DFT results

Crystal, System, Method, Mean bond length from Al to the ligand's alcohol O [Å], Mean bond length from Al to the ligand's carboxyl O [Å], Mean bond length from Al to water [Å], Number of hydrogen bonds donated to the outer waters, Number of hydrogen bonds accepted from the outer waters
aqueous [Al(C4H3O6)(H2O)3], "octahedral, singlet, ligand bound by 1 alcohol O and 2 carboxyl O, protonated at alcohol O; ligand, in any protonation state: L-tartrate", B3LYP-D4/C-PCM with 12 explicit outer waters, 1.844, 1.929, 1.908, 6, 3